Computed values

HSE06 hybrid DFT gives ScInN2 [R3m] (+0.75% uniaxial strain along [0001]) a calculated smallest direct gap of 2.269 eV. PET-OMat-S (machine-learned potential) gives PtNi₅ [No. 187] (under biaxial strain of -0.75% in the (0001) plane) (remark: without LO-TO splitting) a highest optical phonon frequency at Γ of 283 cm^-1.